- reaction Rh(EtCp)(cod)* + O* → Rh(cyclo[CCH2CH2CHCHCH2CH2CH])(EtCp)* + OH* on Rh(211), cod: 1,5-cyclooctadiene: RPBE//rev-vdW-DF2 (remark: an adsorbate's ring lies on the surface, and has nearly left its metal) activation barrier from reactants adsorbed at infinite separation 1.03 eV